Calculations on the F-doped Σ3(110) twist grain boundary in bcc molybdenum (most stable site, one solute atom per 0.84 nm²) with r2SCAN yield a minimum F-Mo distance from the solute of 2.08 angstrom, a Bader partial charge of the F impurity atom of -0.83 e and a V<sub>Voronoi</sub> of the F solute of 10.8 Å^3.